DFT results

Compound	Space group	Case	Theory	Remark	Near-Fermi-level density of states (DOS, window half-width ≈ 0.4 eV) [states/eV per atom]
Hf$_{2}$SSe$_{2}$Te	Pm, monoclinic	neutral selenium on the sulfur site (Se$_{S}$), 24-atom cell	r2SCAN	doubtful	0.060
HfTiSi$_{4}$	F222, orthorhombic	tungsten-for-hafnium substitution (W$_{Hf}$), 1 in 6	PBE	-	0.318
Ta$_{3}$W$_{4}$	R3, rhombohedral	neutral tungsten on the tantalum site (W$_{Ta}$), 35-atom cell	r2SCAN	-	0.544
A15 Nb$_{3}$Pb	-	-	PBEsol	-	1.178
In$_{3}$GaAs$_{2}$Sb$_{2}$	Pm, monoclinic	-	r2SCAN	-	0.374
Ge5SnSiC5	Pm	-	PBE+D3(BJ)	-	0.131
SnGe7	Amm2	Al substituting for Sn, 1 in 4	GFN1-xTB (tight binding)	-	0.126
TaSSe	P6$_{3}$mc, hexagonal	neutral sulfur vacancy defect (Vac$_{S}$), 24-atom cell	PBE+D3(BJ)	-	0.498
Pt$_{3}$PdSi$_{4}$	Pm, monoclinic	cobalt-for-platinum substitution (Co$_{Pt}$) (site 2 of 3), under +1.5% of biaxial strain in the (010) plane (on the ordered crystal's own axes), 16.7% Co	LDA	-	0.260
HfTa$_{2}$Si$_{6}$	C222, orthorhombic	neutral silicon vacancy defect (Vac$_{Si}$) (10-fold site), 36-atom cell	r2SCAN	-	0.292
Bi$_{5}$Si$_{3}$	Pm-3m, cubic	-	PBEsol	doubtful	0.493
TaWCN	Pmm2, orthorhombic	bismuth-for-tantalum substitution (Bi$_{Ta}$), 12.5% Bi	r2SCAN	-	0.151
ThGe2	Cmmm	Ba substituting for Th, 25% Ba	LAK	-	0.403
YAlSi	Cmcm	neutral Si vacancy, 36-atom cell	PBE	-	0.338
tetragonal stannous oxide	-	antimony-for-tin substitution (Sb$_{Sn}$), 1 in 16	optB88-vdW	-	0.068
Ge$_{3}$C	P3m1, trigonal	neutral carbon vacancy defect (Vac$_{C}$), 36-atom cell	GFN1-xTB (tight binding)	-	0.134